DFT results

Ta2V3CoOs2 (space group Pm) by r2SCAN => formation energy -0.2 eV/atom
Na2Zn(SeO4)2·2H2O (space group P-1) by r²SCAN+rVV10 => formation energy -1.3 eV/atom
CrReO4 (space group Cmmm) by r²SCAN+U => formation energy -2.0 eV/atom
Na2Cu3MgO6 (space group P-1) by r2SCAN => formation energy -1.4 eV/atom
monoclinic Hg₂TeI₂ (space group Cc, no. 9) by HSE06 => formation energy -0.4 eV/atom
tetragonal Gd₈MgZn (space group P4/mmm, no. 123) by PBE => formation energy -0.1 eV/atom
orthorhombic NaTlSe₃ (space group Cmc2₁, no. 36) by r²SCAN+rVV10 => formation energy -0.5 eV/atom
orthorhombic Yb₂NiPb (space group Amm2, no. 38) by PBE => formation energy -0.2 eV/atom
rhombohedral LuYCl₆ (space group R3̄, no. 148) by r²SCAN0 => formation energy -2.6 eV/atom
rhombohedral KGeF₃ (space group R3̄m, no. 166) by r²SCAN+rVV10 => formation energy -2.6 eV/atom
tetragonal Ti₂Rh₄AlGe (space group P4/nmm, no. 129) by r2SCAN => formation energy -0.9 eV/atom
monoclinic Tl₄PbSe₄ (space group P2₁/c, no. 14) by r²SCAN+rVV10 => formation energy -0.4 eV/atom
tetragonal BaMgSi (space group I4₁md, no. 109) by r2SCAN => formation energy -0.3 eV/atom
beta-Ag₂Se by r²SCAN+rVV10 => formation energy -0.1 eV/atom [experiment: formation enthalpy = -9 kcal/mol, or -0.13 eV/atom (298 K)]
KMn2CuAs2 (space group I4/mmm) by r2SCAN => formation energy -0.4 eV/atom
orthorhombic TlCaI₃ (space group Cmcm, no. 63) by r²SCAN+rVV10 => formation energy -1.4 eV/atom